DFT results

When tetragonal LiYO₂ is calculated with r2SCAN, the electronic part of the relative permittivity (ε_el) is 3.53, the lowest optical phonon frequency ω_opt(Γ) is -57 1/cm and the top of the phonon spectrum at Γ with the LO–TO correction applied is 697 1/cm. We ran phonons alone in r²SCAN, at 300 K on B2 LuZn in Pm3̄m, cubic and found that its electron MFP at 300 K from r²SCAN is 5.6 nm. We ran r2SCAN on tetragonal Th(SO₄)₂ in P4/nnc, tetragonal and found that its total (electronic + ionic) dielectric constant is 9.7. We ran HSE06 on β-Zn₂P₂O₇ and found that its net spin moment is 0.00 Bohr magnetons per atom. When Lu3Sn2Ge3 in Cmcm is calculated with r²SCAN+rVV10, the E_form is -0.68 eV per atom. When tetragonal Sr₂ZnTeO₆ in I4/m, tetragonal is calculated with r²SCAN+rVV10, the m_e* is 0.35 mₑ. We ran r2SCAN on half-Heusler LuPtSb and found that its crystallographic density D_x is 11.93 g cm⁻³, its energy above the convex hull of competing phases is -215 meV per atom and its atomisation energy per atom is 5.50 eV per atom. We ran the Bethe-Salpeter equation (on r²SCAN's bands) on cubic Rb₂KScBr₆ in Fm3̄m, cubic and found that its total oscillator strength of the first bright excitonic transition is 1.30 per nm³, its E(S_1) − E(T_1) is 106.6 meV, its oscillator strength f of the lowest-energy bright exciton, maximized over light polarization is 1.3 per nm³, its S_1 exciton binding energy (BSE) is 1.794 eV, its first bright exciton energy above S_1 is 442 meV and its splitting between the lowest singlet and the first non-dark singlet is 442 meV. We ran anisotropic Eliashberg theory in PBEsol on cubic Nb₆ReRh in Pm3̄, cubic and found that its T_c obtained by solving the anisotropic Eliashberg equations is 4.5 K. When γ-Li₃N is calculated with HSE06, the computed direct gap E_g^dir is 5.70 eV. When hexagonal YZnSn in P6₃/mmc, hexagonal is calculated with r2SCAN, the mean atomic volume is 23.1 Å³ per atom. When MgHgPb in I4mm is calculated with r2SCAN, the mean atomic volume is 24.3 Å³ per atom.